DFT results

Sr3LaRh8 [R3m] by DFT-r2SCAN -> interband ε2 (0.5 eV) 55, interband ε2 (0.75 eV) 51, interband ε2 (1 eV) 57, interband ε2 (1.25 eV) 44, interband ε2 (1.5 eV) 38, interband ε2 (2 eV) 18
SrMgPdZn [R3m] by DFT-r2SCAN -> bulk modulus 44 GPa
SrNi2Cu3 [Cmcm] by DFT-r2SCAN -> quadrupole coupling size (Ni) 1.96 MHz, highest NQR line (Ni) 1.03 MHz
tetragonal La2Y9Sc [P4/mmm, #123] by DFT-r2SCAN -> nearest neighbours (Y–Sc) 3.56 Å, nearest neighbours (Y–Y) 3.56 Å, nearest neighbours (La–Y) 3.60 Å
orthorhombic TiMo3B4 [Amm2, #38] by DFT-r2SCAN (remark: metallic, and in good metals electrons carry most of the heat) -> bulk over shear modulus 1.44, longitudinal sound speed 8.68 km/s, transverse sound speed 5.21 km/s, mean sound speed 5.76 km/s, Debye temperature 790 K, minimum lattice thermal conductivity 2.3 W/(m K)
MgIn8Ga6 [R-3] by DFT-r2SCAN -> interband ε2 (0.5 eV) 121, interband ε2 (0.75 eV) 78, interband ε2 (1 eV) 65, interband ε2 (1.25 eV) 64, interband ε2 (1.5 eV) 45, interband ε2 (2 eV) 26
monoclinic Ca2CoIrO6 [P21/c, #14] by r2SCAN+U -> hole mass (along b) 4.3 m_e, hole mass (at 15° from c) 8.5 m_e, hole mass (at 15° from the normal to the bc plane) 12 m_e
rhombohedral BaCu2Si [R-3m, #166] by DFT-HSE06 -> computed band gap 0.0 eV
orthorhombic K2CdAu4S4 [Ibam, #72] by DFT-r2SCAN -> field gradient Vzz (K) 0.64 ×10²¹ V/m², field gradient's asymmetry (K) 0.50, quadrupole coupling size (K) 0.929 MHz, highest NQR line (K) 0.484 MHz, field gradient Vzz (Cd) 6.22 ×10²¹ V/m², field gradient's asymmetry (Cd) 0.85
trigonal BaAu8Bi3 [P3m1, #156] by DFT-r2SCAN -> mean Bader basin volume (Ba) 23.5 Å³, mean Bader basin volume (Au) 21.4 Å³, mean Bader basin volume (Bi) 25.7 Å³
monoclinic LiCaUN3 [P21/m, #11] by DFT-r2SCAN -> volume 14 Å³ per atom
monoclinic Ni4Zn3Ga2 [C2/m, #12] by DFT-r2SCAN -> interband ε2 (3 eV) 10, interband ε2 (5 eV) 9.9